Formula & Space group & System & Functional & Remark & Surface energy per unit area [J/m^2] \\
\hline
Pt2SSe2Te & Cm & (010) surface, 5.7 Å film & PBE & - & 0.76 \\
(10$\bar{1}$0)-oriented wurtzite BN surface & - & t$_{film}$ = 8.9 Å & PET-OMAD-S (machine-learned potential) & - & 2.27 \\
(001)-oriented RhGe surface & Pnma & t$_{film}$ = 12.9 Å & PBE & doubtful: it includes the strain energy of another functional's geometry & 1.56 \\
Ag3Zn & Pm-3m & (111) surface, 4.6 Å film & PBEsol & - & 0.94 \\
(11$\bar{2}$0)-oriented CdS surface & P6$_{3}$/mmc & t$_{film}$ = 3.8 Å & r2SCAN+D3(BJ) & doubtful: it includes the strain energy of another functional's geometry & 0.40 \\
(010)-oriented ordered NiGe$_{0.5}$Si$_{0.5}$ surface & Pmc2$_{1}$ & t$_{film}$ = 11.2 Å & MACE-MPA-0 (machine-learned potential) & - & 1.86 \\
LiC6 & P6/mmm & (10-10) surface, 11.2 Å film & r2SCAN & doubtful: it includes the strain energy of another functional's geometry & 4.07 \\
(11$\bar{2}$0)-oriented Ga$_{2}$CS surface & R3m & t$_{film}$ = 7.0 Å & PBE & - & 0.97 \\
(110)-oriented ordered Na$_{0.5}$Li$_{0.5}$O$_{2}$ surface & P2/m & t$_{film}$ = 5.1 Å & PBE+D3(BJ) & doubtful: it includes the strain energy of another functional's geometry & 0.37 \\
(11$\bar{2}$0)-oriented CoNi surface & R$\bar{3}$m & t$_{film}$ = 6.1 Å & PBEsol & - & 2.82 \\
Ta3Ge4Si2 & C2 & (001) surface, 6.7 Å film & PBEsol & - & 2.32 \\
(100)-oriented C54 TiGe$_{2}$ surface & Fddd & t$_{film}$ = 4.9 Å & MACE-MPA-0 (machine-learned potential) & - & 1.18 \\
(010)-oriented Hg$_{4}$S$_{2}$SeTe surface & Cm & t$_{film}$ = 10.8 Å & LDA & doubtful: it includes the strain energy of another functional's geometry & 0.36 \\
(010)-oriented As$_{2}$Sb$_{2}$S$_{3}$Te$_{3}$ surface & C2/m & t$_{film}$ = 6.0 Å & r2SCAN & doubtful: it includes the strain energy of another functional's geometry & 0.29 \\
(11$\bar{2}$0)-oriented Pb$_{4}$SnSe$_{3}$Te$_{2}$ surface & R3m & t$_{film}$ = 8.9 Å & PBE+rVV10L & doubtful: it includes the strain energy of another functional's geometry & 0.38 \\
PbMgSe2 & R-3m & (11-20) surface, 6.1 Å film & PBEsol & - & 0.65 \\